Calculated properties

Within r2SCAN, the (10-10) surface of Ag2InGaO4 (P-3m1) (ending in AgO2 over InGa, from the bulk band edges) is found to have an ionization potential of 5.82 eV. The (010) face of ordered CdTe0.25Se0.75 (Pmm2) (outermost layer CdTe, subsurface CdSe, from the bulk band edges) was studied in r²SCAN+rVV10, where its ionization potential equals 5.64 eV. The (001) face of Ba3S4I2 (C2/c) (outermost layer a half-occupied layer of S, subsurface I, S, 3 Ba, S, I and 2 S, from the bulk band edges) was studied in r²SCAN+rVV10, where its ionization potential equals 5.93 eV. The (201) surface of Tm(NO3)3 (P21/c) (ending in 2 O (out of 5 O) over O (out of TmNO2), NO (out of N2O), N (out of N2O), Tm (out of TmNO2), 2 O (out of 5 O), O, 3 O (out of 5 O), NO2 (out of TmNO2), NO (out of N2O), N (out of N2O), TmNO (out of TmNO2), 3 O (out of 5 O) and O, from the bulk band edges) was studied in r²SCAN+rVV10 (remark: 4f levels left out), where its ionization potential equals 8.03 eV. Within r2SCAN, the (10-14) face of ordered Cd0.5Zn0.5Se0.5S0.5 (R3m) (outermost layer Zn, subsurface Se, from the bulk band edges) is found to have an ionization potential of 6.10 eV. Within HSE06, the (001) face of low-temperature WLa2O6 (outermost layer O, subsurface O and 2 O, from the bulk band edges) is found to have an ionization potential of 6.55 eV. Within HSE06, the (100) face of NH4SnSO4F (P21/c) (outermost layer F (out of HSF), subsurface Sn, H, O, NHO2, HS (out of HSF) and H, from the bulk band edges) is found to have an ionization potential of 6.69 eV. The (110) face of Ti2Gd2O7 pyrochlore (outermost layer a half-occupied layer of GdTi, subsurface 2 O, from the bulk band edges) was studied in r2SCAN, where its ionization potential equals 6.14 eV. The (100) face of BaLaCuO5B (P4bm) (outermost layer a half-occupied layer of O, subsurface O, from the bulk band edges) was studied in r2SCAN, where its ionization potential equals 5.46 eV. The (210) face of Pb3SnTe4 (lead tin telluride) (Pm-3m) (outermost layer Pb2Te2, subsurface PbSnTe2, from the bulk band edges) was studied in HSE06, where its ionization potential equals 4.00 eV. Within r²SCAN+rVV10, the (100) face of V2O5 (vanadium oxide) (Pnma) (outermost layer O, subsurface VO2, from the bulk band edges) is found to have an ionization potential of 8.87 eV. Within HSE06, the (20-1) surface of Zn(N3)2 (C2) (ending in half a plane of N over N, from the bulk band edges) is found to have an ionization potential of 7.26 eV. Within HSE06, the (001) surface of SrBi2B4O10 (P-1) (ending in O over O and BiO, from the bulk band edges) is found to have an ionization potential of 6.54 eV. The (100) surface of ZrNF (P21/c) (ending in F over Zr, from the bulk band edges) was studied in HSE06, where its ionization potential equals 8.57 eV. Within r2SCAN, the (101) face of ordered HgSn0.5Si0.5P2 (I-4) (outermost layer a half-occupied layer of P, subsurface Hg, from the bulk band edges) is found to have an ionization potential of 5.64 eV. The (100) face of TlAgTe (thallium silver telluride) (Pnma) (outermost layer Tl, subsurface Ag, from the bulk band edges) was studied in r²SCAN+rVV10, where its ionization potential equals 4.32 eV. Within r2SCAN, the (100) surface of Al2GeO4F2 (Pnma) (ending in half a plane of O2F4 over 2 Al, from the bulk band edges) is found to have an ionization potential of 10.38 eV. The (10-1) surface of C13H14Cl2N2Pb (P21/m) (ending in Pb over 2 H, from the bulk band edges) was studied in HSE06, where its ionization potential equals 5.85 eV. The (10-11) face of Ba2LaFe3O9 (barium lanthanum iron oxide) (P-3m1) (outermost layer a half-occupied layer of FeO2, subsurface Ba, from the bulk band edges) was studied in r2SCAN, where its ionization potential equals 4.38 eV. Within HSE06, the (10-10) face of Na14Mn2O9 (sodium manganese oxide) (P-3) (outermost layer Na2O, subsurface Na2O and Na2O, from the bulk band edges) is found to have an ionization potential of 2.90 eV. The (01-18) face of InZnAsTe (R3m) (outermost layer ZnTe, subsurface InAs, from the bulk band edges) was studied in r²SCAN+rVV10, where its ionization potential equals 5.38 eV. The (001) face of Sc2Te3 (scandium telluride) (Fddd) (outermost layer ScTe2, subsurface Sc2Te2, from the bulk band edges) was studied in r²SCAN+rVV10, where its ionization potential equals 4.89 eV. Within HSE06, the (110) face of Ir3Si7 (iridium silicide) (Im-3m) (outermost layer IrSi, subsurface Si, from the bulk band edges) is found to have an ionization potential of 4.96 eV. The (010) face of P2S7 (P21/c) (outermost layer S, subsurface S, S, S and S, from the bulk band edges) was studied in HSE06, where its ionization potential equals 6.77 eV. The (100) face of Sr2InAlS5 (strontium indium aluminum sulfide) (Cmc21) (outermost layer Sr2InAlS5, subsurface Sr2InAlS5, from the bulk band edges) was studied in r2SCAN, where its ionization potential equals 5.53 eV. The (-111) face of C14H20CoCuN4O12 (P-1) (outermost layer H, subsurface H and O, from the bulk band edges) was studied in HSE06, where its ionization potential equals 5.57 eV. The (110) face of Bi2Ge2O7 (C2/m) (outermost layer O, subsurface O and Bi, from the bulk band edges) was studied in HSE06, where its ionization potential equals 6.92 eV. The (01-12) face of AuCrS2 (gold chromium sulfide) (R-3m) (outermost layer S, subsurface AuCr, from the bulk band edges) was studied in HSE06, where its ionization potential equals 6.09 eV. Within r2SCAN, the (21-31) face of Y3ZrO6 (yttrium zirconium oxide) (R-3) (outermost layer O, subsurface 2 O, from the bulk band edges) is found to have an ionization potential of 2.72 eV. The (011) face of Na2TeO3 (P21/c) (outermost layer O, subsurface Te, from the bulk band edges) was studied in r2SCAN, where its ionization potential equals 5.40 eV. Within HSE06, the (001) face of ordered Ba0.25Sr0.25Ca0.5S (Imma) (outermost layer BaCaS2, subsurface S, from the bulk band edges) is found to have an ionization potential of 4.86 eV. Within r2SCAN, the (110) surface of Ca6NbO8 (Fm-3m) (ending in half a plane of Ca over 2 O, from the bulk band edges) is found to have an ionization potential of 2.75 eV.